Simulation summary

Pnma CaZrO3(100) on Fm-3m Rh(100) / r2SCAN+rVV10 (remark: an idealized interface; this method failed its lab check) / clamped-ion inverse interface capacitance -1.2 m²/F / interface contribution to EOT (frozen ions) -0.4 angstrom